Calculated properties

compound & symmetry & system & theory & remark & work function [eV] \\
\hline
dizirconium silicide(100) & I4/mmm & 9.7 Å slab & r2SCAN+SOC & - & 3.6 \\
In$_2$SbSe(110) & P4/mmm & 14.8 Å slab & DFT-r2SCAN & doubtful & 4.4 \\
PdIn$_2$(100) & I4/mcm & 13.1 Å slab & v2-sregTM & - & 3.9 \\
WPd$_3$(100) & I4/mmm & 7.7 Å slab & DFT-PBEsol & - & 5.1 \\
Ti$_3$In & - & film, in (001) orientation,, film thickness ca. 10 Å, Miller–Bravais indices {10-10} in the hexagonal parent, Al substitution at the outermost In positions & DFT (LDA) & - & 4.0 \\
PtPd$_5$GeSi$_2$(010) & Amm2 & 5.6 Å slab & DFT (LDA) & doubtful: the k-mesh, or the interpolation on it, may be too coarse & 4.9 \\
Nb$_8$V$_2$Mo & - & film, in (100) orientation,, ca. 8 Å thick, in the ordered crystal's own setting & mBEEF & - & 3.9 \\
Pd$_3$Ag(0001) & P6$_3$/mmc & 4.6 Å slab & SOGGA & - & 5.1 \\